DFT results

| Crystal | Symmetry | Method | Remark | ω$_{max}$(Γ) [cm⁻¹] |
|---|---|---|---|---|
| GaCu$_3$ | Pm$\bar{3}$m | DFT-LDA | without LO-TO splitting | 244 |